rev-vdW-DF2 predicts that the reaction PtCl2(CO)2* → PtCl2(CO)* + CO* on Si-terminated PtSi(011) (axes b < a < c) precovered with 3.8 N(CH3)2 per nm² (A = 1.58 nm²) (remark: DFT didn't follow the whole path) has a Pt–C distance in the transition state, breaking bond of 2.23 angstrom, a modulus of the imaginary harmonic frequency of the transition structure on a rigid slab of 156 cm-1, a net Bader charge of the adsorbate at the transition state of -1.29 e and a change in forward activation energy on including zero-point energy of -0.06 eV.